First-principles data

- (111) Ti6Ga2C surface (Fm-3m), 18.7 Å thick layer: r2SCAN (remark: doubtful) electron work function 4.1 eV
- CaSc2Zn9 (C2/m), (100) surface, 8.5 Å film: BLYP electron work function 3.0 eV
- (110) Sc2RuBi surface (P4/mmm), 6.9 Å thick layer: PBEsol electron work function 3.9 eV
- (10-11) Co4Pd surface (R-3m), 4.4 Å thick layer: HSE06 (remark: doubtful: the cells may be in different spin or electronic states, so their differences needn't come from the stated change) electron work function 4.2 eV